Calculated properties

r2SCAN+rVV10 gives the Ag(111)/MoN-terminated MoN(11−20) interface a work of separation of 2.12 J/m2, a work of adhesion W_ad (at most 2γ_metal) of 2.12 J/m2, a Young's contact angle of 45 ° and an interfacial distance of 2.39 Å. r2SCAN+rVV10 with HSE06 band edges predicts that a rhombohedral SrCN2(01-12)/rhombohedral NaTlO2(10-14) junction has a barrier height for holes going from SrCN2 to NaTlO2 of 0.88 eV and a barrier height for electrons going from NaTlO2 to SrCN2 of 3.46 eV. HSE06 + SOC gives the interface of ZnS1−xSex (x = 0.875) with GaAs grown on Ge(110) a barrier height for holes going from ZnS0.125Se0.875 to GaAs of -0.984 eV, a calculated band gap E_g of ZnS0.125Se0.875 of 2.338 eV and a calculated band gap E_g of GaAs of 1.306 eV. r2SCAN with HSE06 band edges gives AlN(0001) with a PdSi overlayer (remark: this method failed its lab check) a Schottky barrier Φ_n of 2.96 eV and a Schottky barrier Φ_p of 2.65 eV. r2SCAN+rVV10 predicts that the tetragonal Nb3Si2(110)/trigonal La2O3(0001) interface (remark: this method failed a lab check: work of separation) has a work of separation of 2.01 J/m2. dielectric-dependent PBE0 predicts that amorphous Zn0.7Zr0.3O1.3 on Si (remark: a learned potential made the glass; this method failed its lab check) has a calculated band gap of the dielectric of 4.201 eV. r2SCAN+rVV10 gives the Rh(110)–single-layer ZrNCl interface an unrelaxed work of separation W_sep of 0.667 J/m2, an interlayer distance of 2.463 Å, a work function Φ of the contact of 4.606 eV and a vacuum level (VL) shift due to the added sheet of 0.079 eV. dielectric-dependent PBE0 predicts that the a-Lu2Si2O7/GaN insulator-semiconductor interface (remark: a learned potential made the glass) has a calculated band gap of the dielectric of 7.419 eV. r2SCAN+rVV10 with HSE06 band edges predicts that fluorite-type PrH2(111) on a monoclinic ScAl3N4(010) [wurtzite (11-20)] substrate (remark: this method failed a lab check: a barrier's change between two metals on one substrate; 4f levels left out) has a Schottky barrier Φ_n of 1.99 eV and a Schottky barrier Φ_p of 3.05 eV. r2SCAN+rVV10 gives Pnma PtSi(100) on P21/c NdS2(100) (remark: this method failed a lab check: work of separation) a work of separation of 1.05 J/m2. r2SCAN with HSE06 band edges gives AlGaAs2(110) with a LaPt5 overlayer (remark: this method failed its lab check) a Schottky barrier Φ_n of 1.08 eV and a Schottky barrier Φ_p of 0.66 eV. r²SCAN predicts that TiZr on amorphous HfSiO4 (remark: a learned potential made the glass) has a work function of the separated electrode of 3.342 eV and an unrelaxed work of separation of 3.115 J/m2. r2SCAN+rVV10 gives the tetragonal TaO2(110)/cubic MgS(100) interface (remark: this method failed a lab check: work of separation) a work of separation of 0.84 J/m2. r2SCAN+rVV10 predicts that the Mg(0001)–single-layer MoSe2 interface has an unrelaxed work of separation W_sep of 0.433 J/m2, an interlayer distance of 2.817 Å, a work function Φ of the contact of 3.960 eV and a vacuum level (VL) shift due to the added sheet of 0.453 eV. r2SCAN+rVV10 with HSE06 band edges gives cubic RuAl(110) on a monoclinic Lu2WO6(001) substrate (remark: this method failed a lab check: a barrier's change between two metals on one substrate) a Schottky barrier Φ_n of 1.32 eV and a Schottky barrier Φ_p of 3.42 eV. r2SCAN with HSE06 band edges predicts that β-Ga2O3(010) with a Mg overlayer (remark: this method failed its lab check) has a Schottky barrier Φ_n of -0.02 eV and a Schottky barrier Φ_p of 4.21 eV. r2SCAN+rVV10 with HSE06 band edges predicts that an orthorhombic LaFeO3(100)/orthorhombic BaTiO3(010) junction has a barrier height for holes going from LaFeO3 to BaTiO3 of 0.74 eV and a barrier height for electrons going from BaTiO3 to LaFeO3 of 0.89 eV. r2SCAN with HSE06 band edges gives diamond(001) with a WC overlayer (remark: this method failed its lab check) a Schottky barrier Φ_n of 3.48 eV and a Schottky barrier Φ_p of 1.82 eV. r2SCAN+rVV10 with HSE06 band edges gives Fd-3m Ge(100) on Fm-3m SnF3(100) a barrier height for holes going from Ge to SnF3 of 3.03 eV and a barrier height for electrons going from SnF3 to Ge of -0.27 eV. r2SCAN+rVV10 predicts that a vertical MoxW1−xS2 (x = 0.75)/SiH heterostructure of monolayers has an E_bind of 9.94 meV/Å², an interlayer distance of 2.678 Å and an interface dipole potential step of 0.033 eV. r2SCAN with HSE06 band edges predicts that a film of BiPd on a-HfO2 (remark: a learned potential made the glass; doubtful) has a Schottky barrier Φ_p of 3.454 eV. r2SCAN+rVV10 predicts that the W(110)/corundum-type Al2O3(01−12) interface has an interfacial distance of 1.98 Å. r2SCAN with HSE06 band edges predicts that GaN(000-1) with a Co2B overlayer (remark: this method failed its lab check) has a Schottky barrier Φ_n of 0.66 eV and a Schottky barrier Φ_p of 2.49 eV. r2SCAN with HSE06 band edges gives GaSb(001) with a PdSi overlayer (remark: this method failed a lab check: a barrier's change between two contacts on one III–V crystal; this method failed a lab check: a barrier's change between two nitrides or other such compounds on Si or Ge) a Schottky barrier Φ_n of 0.52 eV and a Schottky barrier Φ_p of 0.02 eV. r2SCAN+rVV10 predicts that the Cr(110)/WSi2(101) interface has an interfacial distance of 1.89 Å. HSE06 + SOC gives the interface of InxAl1−xP (x = 0.125) with AlxGa1−xAs (x = 0.375) grown on GaAs(001) a barrier height for electrons going from In0.125Al0.875P to Al0.375Ga0.625As of 0.506 eV, a barrier height for holes going from In0.125Al0.875P to Al0.375Ga0.625As of -0.643 eV, a calculated band gap E_g of In0.125Al0.875P of 1.949 eV and a calculated band gap E_g of Al0.375Ga0.625As of 1.812 eV. HSE predicts that NiAl(001)/GaAs(001) interface with Mg substituted for Ga (1.56·10¹⁴ at./cm²) (remark: a lone dopant may differ; an idealized interface; the same calculation in r2SCAN failed its lab check on Si and Ge) has an electron injection barrier at the contact of 0.82 eV and a Schottky barrier height for holes of 0.53 eV. r2SCAN+rVV10 with HSE06 band edges gives a tetragonal PdSe(001)/cubic LiCl(100) junction a barrier height for holes going from PdSe to LiCl of 2.97 eV and a barrier height for electrons going from LiCl to PdSe of -4.02 eV. r2SCAN+rVV10 gives the rhombohedral Sb2Te3(0001)/cubic CdF2(111) interface a work of separation of 0.31 J/m2, a minimum atom–atom distance between film and substrate of 3.04 Å and an interfacial dipole energy of -0.51 eV. r2SCAN with HSE06 band edges gives a film of largely disordered LaW on a-Al2O3, interfacial oxygen 2 nm⁻² (remark: a learned potential made the glass; doubtful) a Schottky barrier Φ_p of 5.325 eV. r²SCAN predicts that Sn in place of Si at the interface of NiSi(212) on Si(001) (1.69×10¹⁴ per cm²) (remark: the contact is strongly strained; an idealized interface; this method failed its lab check) has a segregation energy from bulk Si of -0.52 eV, a dopant energy at the interface relative to that in bulk NiSi of -0.99 eV and an impurity energy in bulk NiSi relative to bulk silicon of 0.47 eV. r2SCAN+rVV10 predicts that F-43m ZnS(110) on R-3m RbLuS2(0001) has a work of separation of 0.18 J/m2, a minimum atom–atom distance between film and substrate of 3.58 Å and an interfacial dipole energy of 1.66 eV.